MgCaSrAsP (Cmc2_1, orthorhombic) by HSE06 → calculated band gap 1.6 eV
Rb5OIBr2 (Immm, orthorhombic) by HSE06 → calculated band gap 2.1 eV
Ga3ZnY4 (Imm2, orthorhombic) by r2SCAN → calculated band gap 0.0 eV
Ga7Pd4Mg3 (C2/m, monoclinic) by r2SCAN → calculated band gap 0.0 eV